crystal & space group & functional & volume per atom [A^3/atom] \\
\hline
Ga$_3$Al$_3$P$_5$As & Pmm2 & MACE-MPA-0 (machine-learned potential) & 21.2 \\